Crystal; Theory; Shortest distance to an Cu atom at the transition state of the lowest-barrier hop [angstrom]; Vertical distance above the clean surface's outermost atom at the saddle of the minimum-barrier hop [angstrom]; Bader charge at the saddle point of the lowest-barrier hop [e]; Hirshfeld spin moment (absolute value) of the diffusing adatom at the top of the lowest hopping barrier [μB]
isolated Ti adatom on Cu(110) under 3% biaxial tensile strain; r2SCAN+rVV10; 2.42; 1.19; 1.05; 1.65